Calculated properties

We ran DFT-r2SCAN on tetragonal Al$_2$ZnV in I$\bar{4}$m2 and found that its unscreened Drude plasma energy is 3.80 eV, its minimum Drude plasma frequency over polarization directions is 3.67 eV, its lowest volume plasmon energy E$_p$ is 16.72 eV, its opaque-surface solar absorptance α$_{sol}$ is 51 %, its T$_{lum}$ (film thickness 10 nm) is 23 % and its hyperbolic bandwidth is 0.00 eV.
We ran DFT-r2SCAN on orthorhombic RhSc$_2$Y in Immm and found that its unscreened Drude plasma energy is 3.96 eV, its minimum Drude plasma frequency over polarization directions is 3.47 eV, its lowest volume plasmon energy E$_p$ is 12.37 eV, its localised surface plasmon Q factor (−ε$_1$/ε$_2$) for 633 nm light is 0.15, its opaque-surface solar absorptance α$_{sol}$ is 44 % and its T$_{lum}$ (film thickness 10 nm) is 32 %.
We ran r2SCAN+rVV10 on orthorhombic Ta$_2$CuSe$_5$ in Cmcm and found that its unscreened Drude plasma energy is 2.67 eV, its minimum Drude plasma frequency over polarization directions is 0.46 eV, its lowest volume plasmon energy E$_p$ is 19.93 eV, its opaque-surface solar absorptance α$_{sol}$ is 62 %, its T$_{lum}$ (film thickness 10 nm) is 42 % and its hyperbolic bandwidth is 0.75 eV.
When rhombohedral Zn$_{15}$Au$_2$Ba$_2$ in R$\bar{3}$m is calculated with DFT-r2SCAN, the unscreened Drude plasma energy is 4.19 eV, the minimum Drude plasma frequency over polarization directions is 3.82 eV, the lowest volume plasmon energy E$_p$ is 11.18 eV, the localised surface plasmon Q factor (−ε$_1$/ε$_2$) for 633 nm light is 0.51, the opaque-surface solar absorptance α$_{sol}$ is 27 % and the T$_{lum}$ (film thickness 10 nm) is 17 %.
We ran r2SCAN+rVV10 on rhombohedral AgY$_8$Ge$_3$Te$_4$ in R$\bar{3}$m and found that its unscreened Drude plasma energy is 2.08 eV, its minimum Drude plasma frequency over polarization directions is 1.97 eV, its lowest volume plasmon energy E$_p$ is 14.93 eV, its opaque-surface solar absorptance α$_{sol}$ is 61 %, its T$_{lum}$ (film thickness 10 nm) is 40 % and its hyperbolic bandwidth is 0.00 eV.
When tetragonal NiMg$_2$Sc in I4/mmm is calculated with DFT-r2SCAN, the unscreened Drude plasma energy is 4.88 eV, the minimum Drude plasma frequency over polarization directions is 4.41 eV, the lowest volume plasmon energy E$_p$ is 12.94 eV, the localised surface plasmon Q factor (−ε$_1$/ε$_2$) for 633 nm light is 0.30, the opaque-surface solar absorptance α$_{sol}$ is 34 % and the T$_{lum}$ (film thickness 10 nm) is 33 %.
When tetragonal Cr$_2$MoV in P4/mmm is calculated with DFT-r2SCAN, the unscreened Drude plasma energy is 6.03 eV, the minimum Drude plasma frequency over polarization directions is 5.96 eV, the lowest volume plasmon energy E$_p$ is 10.80 eV, the opaque-surface solar absorptance α$_{sol}$ is 40 %, the T$_{lum}$ (film thickness 10 nm) is 11 % and the hyperbolic bandwidth is 0.00 eV.
We ran DFT-r2SCAN on orthorhombic VNbHf$_2$Ge$_2$ in Immm and found that its unscreened Drude plasma energy is 4.08 eV, its minimum Drude plasma frequency over polarization directions is 3.45 eV, its lowest volume plasmon energy E$_p$ is 19.44 eV, its localised surface plasmon Q factor (−ε$_1$/ε$_2$) for 633 nm light is 0.03, its opaque-surface solar absorptance α$_{sol}$ is 43 % and its T$_{lum}$ (film thickness 10 nm) is 22 %.